When YNi$_2$GeSi [I4mm] is calculated with DFT-r2SCAN, the electrons per atom (filled shells, Ge 4p) is 3.1, the band centre from the Fermi level (filled shells, Ge 4p) is -3.59 eV, the electrons per atom (filled shells, Si 3p) is 3.1 and the band centre from the Fermi level (filled shells, Si 3p) is -3.71 eV.

We ran DFT-r2SCAN on La$_2$Cu$_4$AgSn$_3$ [P$\bar{4}$m2] and found that its electrons per atom (filled shells, Ag 4d) is 9.8, its band centre from the Fermi level (filled shells, Ag 4d) is -5.17 eV, its electrons per atom (filled shells, Sn 5s) is 1.4, its band centre from the Fermi level (filled shells, Sn 5s) is -7.72 eV, its electrons per atom (filled shells, Sn 5p) is 3.2 and its band centre from the Fermi level (filled shells, Sn 5p) is -2.66 eV.

When Ta$_3$InC$_2$ [P6$_3$/mmc] is calculated with DFT-r2SCAN, the electrons per atom (filled shells, Ta 5d) is 3.9, the band centre from the Fermi level (filled shells, Ta 5d) is -3.91 eV, the electrons per atom (filled shells, In 5s) is 1.0, the band centre from the Fermi level (filled shells, In 5s) is -6.46 eV, the electrons per atom (filled shells, In 5p) is 2.2 and the band centre from the Fermi level (filled shells, In 5p) is -3.94 eV.

When V3Cr3Ga2 [Pmm2] is calculated with DFT-r2SCAN, the electrons per atom (filled shells, Ga 4p) is 2.7 and the band centre from the Fermi level (filled shells, Ga 4p) is -3.08 eV.

When SrCaCuSe$_3$ [Cmcm] is calculated with r²SCAN+rVV10, the electrons per atom (filled shells, Cu 3d) is 9.7, the band centre from the Fermi level (filled shells, Cu 3d) is -2.23 eV, the electrons per atom (filled shells, Se 4p) is 5.1 and the band centre from the Fermi level (filled shells, Se 4p) is -2.03 eV.

We ran DFT-r2SCAN on La$_3$Mn$_2$Ga$_9$ [Immm] and found that its electrons per atom (filled shells, La 5d) is 2.3, its band centre from the Fermi level (filled shells, La 5d) is -2.62 eV, its electrons per atom (filled shells, La 4f) is 0.2, its band centre from the Fermi level (filled shells, La 4f) is -1.78 eV, its electrons per atom (filled shells, Mn 3d) is 5.5 and its band centre from the Fermi level (filled shells, Mn 3d) is -3.23 eV.

When La$_2$(SeO$_3$)$_3$ [Pnma] is calculated with DFT-r2SCAN, the electrons per atom (filled shells, O 2p) is 4.8 and the band centre from the valence band top (filled shells, O 2p) is -2.59 eV.

When CoNi [C2] is calculated with DFT-r2SCAN, the electrons per atom (filled shells, Co 3d) is 7.7, the band centre from the Fermi level (filled shells, Co 3d) is -2.90 eV, the electrons per atom (filled shells, Ni 3d) is 8.8 and the band centre from the Fermi level (filled shells, Ni 3d) is -2.48 eV.

When LiBaYO$_3$ [Cmcm] is calculated with DFT-r2SCAN, the electrons per atom (filled shells, Ba 5p) is 5.9, the band centre from the valence band top (filled shells, Ba 5p) is -10.81 eV, the electrons per atom (filled shells, Y 4d) is 1.3, the band centre from the valence band top (filled shells, Y 4d) is -1.78 eV, the electrons per atom (filled shells, O 2p) is 5.2 and the band centre from the valence band top (filled shells, O 2p) is -1.22 eV.

When Si$_2$O$_3$Cl$_2$ [R$\bar{3}$] is calculated with r²SCAN+rVV10, the electrons per atom (filled shells, Si 3p) is 1.0, the band centre from the valence band top (filled shells, Si 3p) is -4.38 eV, the electrons per atom (filled shells, O 2p) is 5.2, the band centre from the valence band top (filled shells, O 2p) is -3.12 eV, the electrons per atom (filled shells, Cl 3p) is 5.3 and the band centre from the valence band top (filled shells, Cl 3p) is -1.24 eV.

We ran DFT-r2SCAN on V$_2$CrPtN [P4/mmm] and found that its electrons per atom (filled shells, V 3d) is 3.7, its band centre from the Fermi level (filled shells, V 3d) is -2.18 eV, its electrons per atom (filled shells, Cr 3d) is 4.9, its band centre from the Fermi level (filled shells, Cr 3d) is -2.31 eV, its electrons per atom (filled shells, Pt 5d) is 8.9 and its band centre from the Fermi level (filled shells, Pt 5d) is -3.73 eV.

We ran r²SCAN+rVV10 on LiBaGaSb$_2$ [I$\bar{4}$m2] and found that its electrons per atom (filled shells, Ba 5p) is 6.0, its band centre from the valence band top (filled shells, Ba 5p) is -14.29 eV, its electrons per atom (filled shells, Ga 4s) is 1.2, its band centre from the valence band top (filled shells, Ga 4s) is -7.08 eV, its electrons per atom (filled shells, Ga 4p) is 2.1 and its electrons per atom (filled shells, Sb 5s) is 1.6.

We ran DFT-r2SCAN on La2Rh4BiAs3 [P-4m2] and found that its electrons per atom (filled shells, La 5d) is 2.1, its band centre from the Fermi level (filled shells, La 5d) is -2.63 eV, its electrons per atom (filled shells, La 4f) is 0.2, its band centre from the Fermi level (filled shells, La 4f) is -1.91 eV, its electrons per atom (filled shells, Rh 4d) is 8.4 and its band centre from the Fermi level (filled shells, Rh 4d) is -2.66 eV.

We ran DFT-r2SCAN on ZrNbAg$_2$Ge$_4$ [P4mm] and found that its electrons per atom (filled shells, Zr 4d) is 3.2, its band centre from the Fermi level (filled shells, Zr 4d) is -2.35 eV, its electrons per atom (filled shells, Nb 4d) is 4.4, its band centre from the Fermi level (filled shells, Nb 4d) is -2.54 eV, its electrons per atom (filled shells, Ag 4d) is 9.8 and its band centre from the Fermi level (filled shells, Ag 4d) is -5.33 eV.

We ran DFT-r2SCAN on CrP$_4$ [Cc] and found that its electrons per atom (filled shells, Cr 3d) is 5.3, its band centre from the Fermi level (filled shells, Cr 3d) is -2.38 eV, its electrons per atom (filled shells, P 3p) is 3.4 and its band centre from the Fermi level (filled shells, P 3p) is -4.94 eV.

We ran r²SCAN+rVV10 on Cs$_2$PaOBr$_5$ [I4mm] and found that its electrons per atom (filled shells, O 2p) is 4.3, its band centre from the valence band top (filled shells, O 2p) is -2.14 eV, its electrons per atom (filled shells, Br 4p) is 5.4 and its band centre from the valence band top (filled shells, Br 4p) is -1.10 eV.

We ran DFT-r2SCAN on Ta$_4$VGe$_3$ [I4/mcm] and found that its electrons per atom (filled shells, Ta 5d) is 4.1, its band centre from the Fermi level (filled shells, Ta 5d) is -2.59 eV, its electrons per atom (filled shells, V 3d) is 3.9, its band centre from the Fermi level (filled shells, V 3d) is -1.77 eV, its electrons per atom (filled shells, Ge 4s) is 1.2 and its band centre from the Fermi level (filled shells, Ge 4s) is -9.93 eV.

When Rb$_3$NaIrO$_4$ [C2/c] is calculated with DFT-r2SCAN, the electrons per atom (filled shells, Rb 4p) is 5.9, the band centre from the valence band top (filled shells, Rb 4p) is -11.12 eV, the electrons per atom (filled shells, Ir 5d) is 6.7, the band centre from the valence band top (filled shells, Ir 5d) is -3.72 eV, the electrons per atom (filled shells, O 2p) is 5.1 and the band centre from the valence band top (filled shells, O 2p) is -2.83 eV.

We ran DFT-r2SCAN on KZn₄Sb₃O₁₂ [R3] and found that its electrons per atom (filled shells, Sb 5p) is 1.1, its band centre from the valence band top (filled shells, Sb 5p) is -4.55 eV, its electrons per atom (filled shells, O 2p) is 5.2 and its band centre from the valence band top (filled shells, O 2p) is -2.40 eV.

We ran DFT-r2SCAN on Hf$_3$O [P6$_3$22] and found that its electrons per atom (filled shells, Hf 5d) is 2.9, its band centre from the Fermi level (filled shells, Hf 5d) is -1.95 eV, its electrons per atom (filled shells, O 2p) is 4.8 and its band centre from the Fermi level (filled shells, O 2p) is -7.58 eV.

We ran r²SCAN+rVV10 on C8H14N2O7S2 [P2/c] and found that its electrons per atom (filled shells, C 2p) is 2.5, its band centre from the valence band top (filled shells, C 2p) is -5.70 eV, its electrons per atom (filled shells, H 1s) is 0.5, its band centre from the valence band top (filled shells, H 1s) is -5.85 eV, its electrons per atom (filled shells, O 2p) is 4.5 and its band centre from the valence band top (filled shells, O 2p) is -4.55 eV.

When Y$_2$MnCu$_3$Ga$_4$ [P$\bar{4}$m2] is calculated with DFT-r2SCAN, the electrons per atom (filled shells, Y 4d) is 2.1, the band centre from the Fermi level (filled shells, Y 4d) is -2.29 eV, the electrons per atom (filled shells, Mn 3d) is 5.5, the band centre from the Fermi level (filled shells, Mn 3d) is -2.98 eV, the electrons per atom (filled shells, Cu 3d) is 9.7 and the band centre from the Fermi level (filled shells, Cu 3d) is -3.43 eV.

We ran r²SCAN+U on K$_2$SrPuO$_4$ [P2/m] and found that its electrons per atom (filled shells, K 3p) is 5.9, its band centre from the valence band top (filled shells, K 3p) is -13.47 eV, its electrons per atom (filled shells, Pu 6d) is 1.4, its band centre from the valence band top (filled shells, Pu 6d) is -2.85 eV, its electrons per atom (filled shells, Pu 5f) is 4.8 and its band centre from the valence band top (filled shells, Pu 5f) is -1.06 eV.

When Bi$_6$UO$_{12}$ [R$\bar{3}$] is calculated with DFT-r2SCAN, the electrons per atom (filled shells, Bi 6s) is 1.7, the band centre from the valence band top (filled shells, Bi 6s) is -7.95 eV, the electrons per atom (filled shells, Bi 6p) is 1.3, the band centre from the valence band top (filled shells, Bi 6p) is -3.33 eV, the electrons per atom (filled shells, U 6d) is 1.7 and the band centre from the valence band top (filled shells, U 6d) is -3.51 eV.